{"compound": "trigonal ditantalum nitride", "space_group": "P-3m1, no. 164", "method": "DFT (r2SCAN)", "remark": "not checked against measurements", "bulk ballistic G/A along [1-100] (T = 300 K) [×10¹⁵ S/m²]": 0.706}
{"compound": "orthorhombic zirconium disilicide", "space_group": "Cmcm, no. 63", "method": "RPBE on rescaled r2SCAN geometries", "remark": "not checked against measurements", "bulk ballistic G/A along [1-10] (T = 300 K) [×10¹⁵ S/m²]": 0.232}
{"compound": "cubic triniobium aluminide", "space_group": "Pm-3n, no. 223", "method": "PBEsol on rescaled r2SCAN geometries", "remark": "not checked against measurements", "bulk ballistic G/A along [1-10] (T = 300 K) [×10¹⁵ S/m²]": 0.994}